DFT results

crystal	case	theory	interatomic distance d(Ca-F) [Å]
gaseous CaF⁺	singlet, cation of: calcium monofluoride	ωB97X-D3(BJ)	1.883